First-principles data

Formula & Symmetry & Case & Method & Remark & ω$_{max}$(Γ) [cm⁻¹] \\
\hline
CdPb$_4$STe$_4$ & R-3m & at 4 GPa & DFT (r2SCAN) & without LO-TO splitting & 206 \\